Simulation summary

GeLaLi2N2 in P2_1/m by r2SCAN+rVV10 => atomic volume 14 A^3/atom
Rb2SnCl6 (rubidium hexachlorostannate) in Fm-3m by r2SCAN+rVV10 => magnetic moment per atom 0.0 Bohr magnetons per atom
As2LuRh2 in I4/mmm by r²SCAN => site magnetic moment (max.) 0.35 μ_B, magnetisation μ0M 0.00 T, absolute spin polarisation at the Fermi level 0.0 %, FM stabilisation energy against the most favourable competing order -5 meV per magnetic atom
Li3NbO4 in Cmcm by r2SCAN, of the electrons alone, at long wavelengths => refractive index 1.715, Δn 0.050